Formula, Symmetry, Functional, net magnetic moment μ [Bohr magnetons per atom]
monoclinic K3Ra2UO6, "C2/m, monoclinic", r²SCAN+U, 0.08
orthorhombic Ca2Co2GeN, "Immm, orthorhombic", DFT (r2SCAN), 0.00
orthorhombic GdThAu2, "Pmn2_1, orthorhombic", DFT (r2SCAN), 0.00
tetragonal NiAlON, "P4/nmm, tetragonal", DFT (r2SCAN), 0.00
monoclinic CrPaSe4, "C2/c, monoclinic", DFT (r2SCAN), 0.50
Sc2Te, Immm, DFT (r2SCAN), 0.00
monoclinic HgPu(PO4)2, "C2/m, monoclinic", r²SCAN+U, 0.33
YZr4Co5, P4/mmm, DFT (r2SCAN), 0.43